| formula | symmetry | case | method | remark | result |
|---|---|---|---|---|---|
| CdZn3O4 | Amm2 | -0.5% biaxial strain in the (001) plane | PBE | doubtful: the gap is so narrow that the bands may be inverted | directionally averaged hole effective mass (harmonic mean) 0.162 m_e |
| ZrPtS4 (zirconium platinum sulfide) | P2/m, monoclinic | uniaxially strained by -1% along [010] | PBE+D3(BJ) | - | directionally averaged hole effective mass (harmonic mean) 0.545 m_e; strain energy per atom 0.960 meV/atom; uniaxial stress σ (positive in tension) -1.514 GPa |
| Sr2CaSn3O9 (strontium calcium tin oxide) | P4/mmm, tetragonal | P = 4.5 GPa | r2SCAN | doubtful | directionally averaged hole effective mass (harmonic mean) 1.048 m_e |
| Mg2ZnO3 (magnesium zinc oxide) | P-3m1, trigonal | uniaxially strained by -0.8% along [0001] | r2SCAN | - | directionally averaged hole effective mass (harmonic mean) 1.115 m_e; strain energy per atom 0.616 meV/atom; uniaxial stress σ (positive in tension) -2.563 GPa |
| brizziite (NaSbO3) | - | - | PBEsol | doubtful | directionally averaged hole effective mass (harmonic mean) 4.427 m_e |
| Zn2SO4 | P2/c | +0.75% biaxial strain in the (001) plane | PBE+D3(BJ) | - | directionally averaged hole effective mass (harmonic mean) 0.674 m_e; strain energy per atom 0.233 meV/atom; average in-plane normal stress (+ tensile, − compressive) 0.587 GPa |
| ordered W0.5Mo0.5SeTe | Cm, monoclinic | uniaxially strained by -1.2% along [010] | LDA | - | directionally averaged hole effective mass (harmonic mean) 1.478 m_e |
| CuAlAsCl | R3m | +2.4% biaxial strain in the (0001) plane, other dimensions held | PBEsol | - | directionally averaged hole effective mass (harmonic mean) 0.353 m_e; strain energy per atom 9.668 meV/atom; average in-plane normal stress (+ tensile, − compressive) 3.011 GPa |
| ScGe2SbS5 | P3m1 | +2% biaxial strain in the (0001) plane | rev-vdW-DF2 | doubtful | directionally averaged hole effective mass (harmonic mean) 1.352 m_e |
| MoSSe | P3m1, trigonal | (0001)-plane biaxial strain: +0.75% | PBE+D3(BJ) | - | directionally averaged hole effective mass (harmonic mean) 0.805 m_e; strain energy per atom 1.442 meV/atom; average in-plane normal stress (+ tensile, − compressive) 1.830 GPa |
| ordered W0.25Mo0.75S2 | Imm2, orthorhombic | - | PBE | - | directionally averaged hole effective mass (harmonic mean) 0.686 m_e |
| ordered Ga0.2Al0.8P | Imm2, orthorhombic | - | r2SCAN | - | directionally averaged hole effective mass (harmonic mean) 0.340 m_e |
| CdMg3S3Te | P3m1 | -1% biaxial strain in the (0001) plane | r2SCAN | - | directionally averaged hole effective mass (harmonic mean) 0.481 m_e; strain energy per atom 1.607 meV/atom; average in-plane normal stress (+ tensile, − compressive) -0.930 GPa |
| CaLaAlO4 (calcium lanthanum aluminum oxide) | I4mm, tetragonal | - | PBE | - | directionally averaged hole effective mass (harmonic mean) 1.414 m_e |
| HfZr2O6 | I4/mmm | at 6 GPa | PBEsol | doubtful | directionally averaged hole effective mass (harmonic mean) 0.702 m_e |
| NaSbSeTe | - | two-dimensional crystal, +1.2% uniaxial strain along the shortest lattice vector | PBEsol | doubtful | directionally averaged hole effective mass (harmonic mean) 0.125 m_e |